Simulation summary

## VN (P-6m2, #187), gold diffusing by the vacancy mechanism, substitutional on the N site, paired with V_N
RPBE on r2SCAN geometries results
remark: not checked against measurements
Eb(solute–vacancy), with Eb > 0 for attraction: 1.16 eV

## HfC (Fm-3m), Ru migration by the vacancy mechanism, on Hf's site, paired with a vacancy of Hf
optB86b-vdW on r2SCAN geometries results
remark: not checked against measurements
Eb(solute–vacancy), with Eb > 0 for attraction: 1.14 eV

## TiC (Fm-3m, #225), osmium diffusing by the vacancy mechanism, substitutional on the Ti site, paired with V_Ti
optB86b-vdW on r2SCAN geometries results
remark: not checked against measurements
Eb(solute–vacancy), with Eb > 0 for attraction: 0.61 eV

## TaN (P-6m2, #187), germanium diffusing by the vacancy mechanism, substitutional on the N site, paired with V_N
PBEsol on r2SCAN geometries results
remark: not checked against measurements; may not be converged with the cell's size
Eb(solute–vacancy), with Eb > 0 for attraction: 0.49 eV